Computed values

formula  method  work of interfacial separation [J/m^2]  minimum atom–atom distance between film and substrate [Å]  interfacial dipole energy [eV]
scheelite CaWO4(001)/pyrochlore Gd2Ti2O7(100) interface  r2SCAN+rVV10  1.31  2.15  0.310